First-principles data

## GeSb₂Se₂Te₂ (space group R3m), 2D slab, 2 layers
rev-vdW-DF2 results
remark: doubtful
electron affinity: 4.88 eV

## Mo6TlSe8 (space group R-3), S substituting for Se (3-fold site), 1 in 16
PET-OMAD-S (machine-learned potential) results
substitution energy: -0.51 eV

## SnGe₃O₄, 2D slab
LDA results
remark: doubtful: it relaxed to a cell whose proportions differ from the given one's by over 8%
electron affinity: 3.29 eV

## Si2CGe (space group P3m1), As substituting for C (site 2 of 2), 1 in 8
PW91 results
density of states within about 0.4 eV of the Fermi level: 0.131 states/eV per atom

## BiSb₃SeTe₅ (space group Cm), tin at the bismuth position, 1 in 4
PBE+D3(BJ) results
lattice constant a: 7.346 Å
lattice constant b: 4.241 Å
lattice constant c: 19.90 Å
mean distance from the doped site to its 6 nearest neighbours: 3.095 Å
change in volume per atom: -0.860 %

## ZrHfN₂ (space group Pmma), carbon at the nitrogen position (next to 4 Hf and 2 Zr), 1 in 16
PBE results
remark: doubtful: it includes the strain energy of another functional's geometry
substitution energy: 1.71 eV

## (111)-oriented AgTi₃ surface (space group Pm3̄m), 7.0 Å film
PBEsol results
surface energy: 1.91 J/m2

## Hf4Sn2SiGeO16 (space group Pmmm)
PBE results
lattice constant a: 6.264 Å
lattice constant b: 6.706 Å
lattice constant c: 6.737 Å
density: 7.675 g/cm³
mean distance to the nearest neighbour: 1.962 Å
mean distance from Sn to its 6 nearest neighbours: 2.090 Å